First-principles data

r2SCAN ΔSCF on r2SCAN+rVV10 geometries gives a surface Mo atom (bonded to O and 10 Mo, and to O of the adsorbate; 1.2 Å below the adsorbate-free surface's top heavy atom; one of 2 alike) beside reacted Si(OEt)4 (split into C6H15O3Si (on Mo and O) and C2H5O (on Mo)) on Mo(110), with half a layer of O in threefold hollows (2×1) (coverage 0.89 per nm²) (remark: its lab check passed, but had no case like this; other products may be lower) a Mo 3d5/2 binding energy (referenced to the Fermi level, calibrated to one measured line) of 228.16 eV, a XPS chemical shift of Mo 3d5/2 from the substrate component of 0.27 eV, an initial-state Mo 3d5/2 chemical shift referenced to the substrate signal of 0.37 eV and a relaxation contribution to the Mo 3d5/2 chemical shift with respect to the substrate peak of -0.10 eV.